First-principles data

| Compound | Symmetry | Case | Method | Remark | net magnetization [μB per atom] |
|---|---|---|---|---|---|
| SrMnO3 | P6_3/mmc, hexagonal | - | LDA+U | not the ground state | 0.60 |
| Co2CuAl | - | film with its surfaces parallel to the (001) planes, thickness: approx. 8 Å, indexing: ordered cell | r²SCAN | - | 0.82 |